Calculated properties

Formula, Symmetry, Theory, Result
Mg₄PdAgAu₂ intermetallic, No. 166, DFT (r2SCAN), ⟨V_Bader⟩(Mg) 5.7 Å³; ⟨V_Bader⟩(Pd) 26.4 Å³; ⟨V_Bader⟩(Ag) 24.9 Å³; ⟨V_Bader⟩(Au) 31.3 Å³
CrRh₂Ir intermetallic, No. 40, DFT (r2SCAN), ⟨V_Bader⟩(Cr) 9.2 Å³; ⟨V_Bader⟩(Rh) 14.4 Å³; ⟨V_Bader⟩(Ir) 16.2 Å³
RhS₂ (rhodium sulfide), No. 205, DFT (r2SCAN), ⟨V_Bader⟩(Rh) 14.6 Å³; ⟨V_Bader⟩(S) 16.3 Å³
Mg₆Pd₂Au intermetallic, No. 136, DFT (r2SCAN), ⟨V_Bader⟩(Mg) 7.5 Å³; ⟨V_Bader⟩(Pd) 42.4 Å³; ⟨V_Bader⟩(Au) 32.4 Å³
La2AsSe, R-3m, r2SCAN+rVV10, ⟨V_Bader⟩(La) 23.2 Å³; ⟨V_Bader⟩(As) 34.7 Å³; ⟨V_Bader⟩(Se) 34.0 Å³
Mn₂FePt₈ intermetallic, No. 12, DFT (r2SCAN), ⟨V_Bader⟩(Mn) 9.9 Å³; ⟨V_Bader⟩(Fe) 9.7 Å³; ⟨V_Bader⟩(Pt) 16.8 Å³
Zr₆Ru₅Ir intermetallic, No. 71, DFT (r2SCAN), ⟨V_Bader⟩(Zr) 12.9 Å³; ⟨V_Bader⟩(Ru) 21.4 Å³; ⟨V_Bader⟩(Ir) 23.9 Å³
KCeCr2O8, P-3m1, r2SCAN+U, ⟨V_Bader⟩(K) 20.4 Å³; ⟨V_Bader⟩(Ce) 19.2 Å³; ⟨V_Bader⟩(Cr) 7.3 Å³; ⟨V_Bader⟩(O) 19.1 Å³